At the PBEsol on HSE06 geometries level, a sulfur atom occupying an oxygen lattice site in HZO in Pc, no. 7 (polar orthorhombic phase, Hf and Zr in alternate (001) planes, charge +3, spin 1/2, on the O site with 2 Hf and 1 Zr at a mean 2.11 Å, about C1 symmetry, nucleus: Hf with 7 O at 2.06 to 2.35 Å and 1 S at 2.97 Å, 2.97 Å from the atom with the most spin) (remark: this charge is never the stable one; the isotropic part lacks core polarization) shows an isotropic ¹⁷⁷Hf hyperfine coupling a of 11.3 MHz and an axial ¹⁷⁷Hf hyperfine coupling b (A∥ = a + 2b) of 1.34 MHz. According to r2SCAN+rVV10, the band of the O-H stretch of hydrogen-bonded OH bonded to In and Zr (one mode per cell) at the reacting site after the step O-ZrCl3* + H2O → O-ZrCl2(OH)* + HCl (earlier: ZrCl4 binds at O-H and loses Cl as HCl) on a-InGaZnO4 surface at a coverage of 6.9 OH/nm² (supercell cross-section 1.2 nm²) (remark: such values missed their lab check in r2SCAN+rVV10; one small patch, and a learned potential made the glass; other bonds also changed, which the equation doesn't show; the product may have lower forms) has a harmonic wavenumber of 3041 cm-1 and a harmonic wavenumber with D in place of H of 2217 cm-1. At the optB86b-vdW on r2SCAN geometries level, Ti on Al's site in Ru2Al3 in I4/mmm (the lowest of the inequivalent sites) (remark: not checked against measurements) shows a solution energy (against bulk Ti and bulk Al) of -0.46 eV. According to LAK on r2SCAN geometries, the F-43m InP host with lead incorporated at 3.12% of the indium lattice positions (6.1×10²⁰ cm⁻³) (neutral dopants in a periodic supercell, lattice constants fixed at the undoped r2SCAN+rVV10 values, without SOC) (remark: not checked against measurements; its carriers are neither clearly free nor bound) has a shift of the valence band edge on doping (aligned at the host's cores) of -0.005 eV, a spectral weight kept by the valence band edge of 99 %, a share of the valence band edge on Pb of 0.7 % and a spin splitting of the valence band edge (minority minus majority) of 0.024 eV. At the rev-vdW-DF2 level, COOH adsorbed on the Ir(211) surface precovered with 1.8 × 10^14 CH2CHCH2/cm² (cell cross-section 1.09 nm^2) shows a shortest bond from adsorbate O to surface Ir of 2.12 Å, a shortest bond from adsorbate C to surface Ir of 1.98 Å, a longest O-C bond length within the adsorbate of 1.35 Å and a O-H bond length within the adsorbate of 0.98 Å. According to HSE06-D3(BJ)//r2SCAN+rVV10, the reaction O-AlMeCl* + H → O-AlMe* + HCl (ligand's removal by a hydrogen atom; following O-H* + AlMe2Cl → O-AlMeCl* + CH4; the grafted Al is bonded to one O and one OH of the surface) on α-cristobalite SiO2(101) with a single-silanol density of 4.9 nm⁻² (slab area 1.63 nm² per cell) has a calculated gap of the thin slab with its surface states (before the step) of 6.39 eV, a highest occupied level of the slab (before the step, relative to vacuum) of -7.99 eV, a lowest unoccupied level of the slab (before the step, relative to vacuum) of -1.60 eV, a calculated gap of the thin slab with its surface states (at the transition state) of 2.15 eV, a calculated gap of the thin slab with its surface states (after the step, with any gaseous product gone) of 2.53 eV and a highest occupied level of the slab (after the step, with any gaseous product gone, relative to vacuum) of -4.82 eV. At the RPBE ΔSCF on r2SCAN+rVV10 geometries level, a surface Ta atom (bonded to 5 N, and to Sn of the adsorbate; 0.7 Å below the adsorbate-free surface's top heavy atom) beside reacted Sn(NMe2)4 (split into C6H18N3Sn (on Ta) and C2H6N (on Ta)) on clean (100) facet of the cubic polymorph of TaN (distorted structure) (surface coverage 0.65 nm⁻²) (remark: its lab check passed, but had no case like this; the thin slab distorts; the surface is metastable, as it has a lower form; the slab is probably too thin, so it may be 0.4 eV off; its calibration, in a metal, may not carry over; other products may be lower) shows a core-level Ta 4f7/2 binding energy (from the Fermi level, calibrated to one measured line) of 23.64 eV. At the harmonic transition-state theory on RPBE//rev-vdW-DF2 level, the reaction Pt(CH2)(CH3)(cod)* → Pt(CH3)(cod)* + CH2* on Pt(111) (cod: 1,5-cyclooctadiene) (remark: an adsorbate's ring lies on the surface, and has nearly left its metal) shows a log10 of the forward rate constant in s⁻¹ (200 °C) of 10.8, a log10 of the forward rate constant in s⁻¹ (300 °C) of 11.2 and a log10 of the forward rate constant in s⁻¹ (400 °C) of 11.6. According to r2SCAN+rVV10//rev-vdW-DF2, the step TaBr* → Ta* + Br* on the Al-terminated Al3Ta(110) surface with a Ta precoverage of 17.9 nm⁻² (cell cross-section 1.4 nm^2) (remark: this method puts whole depositions too far uphill) has a reaction energy (each species adsorbed separately) of -0.22 eV. According to r2SCAN on HSE06 geometries, a pair made of an aluminum atom occupying a germanium lattice site and a fluorine atom occupying an oxygen lattice site in α-quartz germanium dioxide (charge +1, spin 1/2, about C1 symmetry, nucleus: Ge with 4 O at 1.73 to 1.74 Å, 3.54 Å from the atom with the most spin) (remark: HSE06, which gave the structure, may spread the hole too far) has a quadrupole coupling eQVzz/h of ⁷³Ge of -6.58 MHz and a net spin on the atom (in its Voronoi cell) of -0.002 electrons. At the RPBE//r2SCAN+rVV10 level, the ligand transfer F* + Sn(acac)2 → acac* + SnF(acac), which hands acac to a top Zn atom (originally bonded to 4 F and 1 O) on fluorinated wz-ZnO(10-10), 11.9 F nm⁻² (1.34 nm^2 surface supercell) (remark: r2SCAN+rVV10 missed its lab check on barriers; a higher saddle may lie on the way; a lower path may exist; the barrier may be largely the molecule's release from another site; the saddle may be that of another motion; the surface is metastable, as it has a lower form) shows an activation barrier (from the adsorbed state) of 1.17 eV, a transition-state energy (relative to the separated reactants) of 1.27 eV and a reverse barrier (from the adsorbed products) of 0.32 eV. According to HSE06 (relaxed in HSE06), an O vacancy holding one H in amorphous In-Ga-Zn oxide (In:Ga:Zn = 2:1:2) (remark: a learned potential made the glass; not checked against measurements; in r2SCAN it would probably ionise first at some sites) has a standard deviation over sites of the lowest single-hop barrier (charge +1, from H on metal to a hydroxyl) of 0.27 eV. At the harmonic transition-state theory on r2SCAN+rVV10//rev-vdW-DF2 level, the reaction HfBr* + H* → Hf* + HBr* on Hf/N-terminated HfN(100) (remark: the same calculation in rev-vdW-DF2 missed its lab check on barriers; freeing the products takes more than this barrier; probably too high; only an estimate, as no saddle converged; a reactant or product has no intact minimum) shows a log10 of the forward rate constant in s⁻¹ (200 °C, per site at unit coverages) of -24.4, a log10 of the forward rate constant in s⁻¹ (300 °C, per site at unit coverages) of -17.5 and a log10 of the forward rate constant in s⁻¹ (400 °C, per site at unit coverages) of -12.7. At the r²SCAN level, a Ga atom (bonded to 4 O; 2.95 Å from the defect) at an O vacancy (charge +2; the missing O was bonded to 2 In, 1 Ga and 1 Zn; nearest metals In at 2.3 Å, Zn at 2.3 Å, In at 2.9 Å, Ga at 2.9 Å and Ga at 3.4 Å) in amorphous phase of In-Ga-Zn-O with 2:3:1 cation stoichiometry (remark: not checked against measurements; a learned potential made the glass; without the cell's charged background, about 0.2 eV higher per unit of positive charge; with the core hole its sign may differ) shows an initial-state Ga 1s binding-energy shift (relative to its element's mean in the defect-free film) of -0.41 eV and an initial-state Ga 1s binding-energy shift (relative to the same atom without the defect) of 0.10 eV. According to r2SCAN-D4//ωB97X-D3(BJ), the gas-phase ion-pair formation e⁻ + ZnH(NMe2) → ZnH⁻ + NMe2⁺ (rearranged) + e⁻ (remark: not checked against measurements) has a thermochemical threshold energy at 0 K of 8.00 eV. According to DD-r2SCAN, a vanadium atom occupying a zirconium lattice site in baddeleyite (zirconia) (spin-polarized, total moment 1 μB at charge state +2 and 0 μB at charge state +1) (remark: the same atoms are lower as another defect; the host itself traps this carrier about as well) has a transition level above valence band (+2/+1) of 0.83 eV and a transition level below conduction band (+2/+1) of 5.18 eV.